First-principles data

DFT-r2SCAN run on Ni2TiGe [P6_3/mmc] finished: average interband ε₂ between 800 and 2500 nm = 23